Simulation summary

1. reaction Ir(MeCp)(chd)* → Ir(chd)* + (MeCp)* on Ir(111) precovered with 3.7 NH per nm², 1.61 nm² cell, chd: 1,3-cyclohexadiene: RPBE//rev-vdW-DF2 (remark: the search may have missed a lower arrangement of the layer; the clean surface's value is doubtful; DFT didn't follow the whole path; it binds differently on the clean surface) ETS(covered) − ETS(clean), both relative to the gas phase 0.54 eV
2. reaction Ru(tmm)(CO)3* → Ru(tmm)(CO)2* + CO* on Ru(0001) precovered with 10.1 O per nm², 1.59 nm² cell, tmm: trimethylenemethane: optB88-vdW//rev-vdW-DF2 (remark: the same calculation in rev-vdW-DF2 missed its lab check on clean surfaces' barriers; the clean surface's value is doubtful) ETS(covered) − ETS(clean), both relative to the gas phase 1.79 eV
3. surface reaction *HF → *F + *H on the Mo(110) surface already carrying 10.7 fluorine atoms per nm², cell cross-section 1.12 nm^2: optB88-vdW//rev-vdW-DF2 (remark: the same calculation in rev-vdW-DF2 missed its lab check on clean surfaces' barriers; the layer has a lower arrangement that the search missed; the layer rearranges into a higher form than its reference, and a lower one may exist) ETS(covered) − ETS(clean), both relative to the gas phase 0.19 eV
4. reaction Rh(acac)(CO)2* → Rh(CO)2* + acac* on Rh(111) precovered with 23.5 B per nm², 1.57 nm² cell, acac: acetylacetonate: rev-vdW-DF2 (remark: this method missed its lab check on clean surfaces' barriers; the layer has a lower arrangement that the search missed; the saddle has no imaginary mode on a rigid slab; the surface itself rearranges; the search may have missed a lower arrangement of the layer; it binds differently on the clean surface) ETS(covered) − ETS(clean), both relative to the gas phase 0.65 eV
5. reaction Cu(acac)2* → Cu(CH3C(O)CHC(CH2)O)(acac)* + H* on Al-terminated θ-CuAl2(001) precovered with 21.9 Cu per nm², 1.83 nm² cell, acac: acetylacetonate: r²SCAN+rVV10//rev-vdW-DF2 (remark: the same calculation in rev-vdW-DF2 missed its lab check on clean surfaces' barriers; counts from the reactant's rearranged layer; the top may be too high, as its layer is in a higher form than the reactant's; the layer is metastable; the clean surface was searched harder than the layer; it binds differently on the clean surface) ETS(covered) − ETS(clean), both relative to the gas phase -0.06 eV
6. reaction Ni(CO)4* → Ni(CO)3* + CO* on Ni/Si-terminated NiSi(111) precovered with 2.6 H per nm², cell cross-section 1.16 nm^2: r²SCAN+rVV10//rev-vdW-DF2 (remark: the same calculation in rev-vdW-DF2 missed its lab check on clean surfaces' barriers; only an estimate, as no saddle converged; the clean surface's value is doubtful) ETS(covered) − ETS(clean), both relative to the gas phase 0.26 eV
7. reaction SiCl2SiCl3* → SiCl3* + SiCl2* on Si-terminated tetragonal MoSi2(112) precovered with 3.2 CH per nm², cell cross-section 1.24 nm^2: rev-vdW-DF2 (remark: this method missed its lab check on clean surfaces' barriers; the barrier may be too high, as the path starts above the reactants' lowest state; the surface itself rearranges; the clean surface's value is doubtful) ETS(covered) − ETS(clean), both relative to the gas phase 0.05 eV
8. reaction Co(EtCp)2* → Co(cyclo[C(CHCH3)CHCHCHCH])(EtCp)* + H* on Al/Co-terminated CoAl(110) precovered with 1.9 CH3CH(CH2)CH3 per nm², cell cross-section 1.6 nm^2: RPBE//rev-vdW-DF2 (remark: the program warned about an electronic state) ETS(covered) − ETS(clean), both relative to the gas phase 0.77 eV
9. the reaction HCl* → Cl* + H* on Co/Si-terminated CoSi(100) precovered with 8.5 Cl per nm², 1.17 nm² cell: RPBE//rev-vdW-DF2 (remark: the surface itself rearranges; it binds differently on the clean surface) ETS(covered) − ETS(clean), both relative to the gas phase 1.39 eV
10. reaction Ti(N(CH3)2)4* → Ti(N(CH3)2)3* + N(CH3)2* on Si-terminated C54-TiSi2(111) precovered with 8.8 Cl per nm², cell cross-section 1.82 nm^2: RPBE//rev-vdW-DF2 (remark: the surface itself rearranges; the layer rearranges into a higher form than its reference, and a lower one may exist; may include a further rebuilding of the surface; the clean surface was searched harder than the layer; only an estimate, as no saddle converged; it binds differently on the clean surface) ETS(covered) − ETS(clean), both relative to the gas phase 1.83 eV
11. reaction Ta((CH3)3CN)(N(CH3)2)3* → Ta((CH3)3CN)(CH3NCH2)(N(CH3)2)2* + H* on Al-terminated Al3Ta(110) precovered with 15.1 H per nm², cell cross-section 1.86 nm^2: optB88-vdW//rev-vdW-DF2 (remark: the same calculation in rev-vdW-DF2 missed its lab check on clean surfaces' barriers; it binds differently on the clean surface) ETS(covered) − ETS(clean), both relative to the gas phase 1.87 eV
12. reaction Ni(Me-amd)* → Ni* + Me-amd* on Al/Ni-terminated NiAl(110) precovered with 4.3 CN per nm², 0.94 nm² cell, Me-amd: N,N'-dimethylacetamidinate: optB88-vdW//rev-vdW-DF2 (remark: the same calculation in rev-vdW-DF2 missed its lab check on clean surfaces' barriers; the saddle has no imaginary mode on a rigid slab; the layer rearranges into a higher form than its reference, and a lower one may exist; the search may have missed a lower arrangement of the layer) ETS(covered) − ETS(clean), both relative to the gas phase -0.96 eV
13. the reaction Al(CH3)* → Al* + CH3* on Al/Sc-terminated Al3Sc(111) precovered with 9.5 C per nm², 1.16 nm² cell: RPBE//rev-vdW-DF2 (remark: the layer has a lower arrangement that the search missed; the barrier may be far too high, as the path may not begin at the reactant's lowest pose; the surface itself rearranges; may include a further rebuilding of the surface; the top lies below the separated reactants or products) ETS(covered) − ETS(clean), both relative to the gas phase -1.23 eV